Simulation summary

Crystal, Symmetry, Method, Mean Bader charge (Cs) [e], Mean Bader charge (Pb) [e], Mean Bader charge (O) [e], Mean Bader charge (H) [e]
Cs2Pb(OH)6, R-3, r2SCAN, 0.88, 2.16, -1.22, 0.57